Computed values

Crystal & Space group & System & Method & Result \\
\hline
Mo2AsSb & P-6m2 & - & PET-OMAD-S (machine-learned potential) & formation enthalpy -0.1 eV/atom \\
Mg$_{3}$Sb$_{2}$ & P$\bar{3}$m1, No. 164 & under uniaxial strain of +1% in the [11$\bar{2}$0] direction & DFT (PBEsol) & lowest ω$_{opt}$(Γ) (< 0 if imaginary) 73.71 cm-1 \\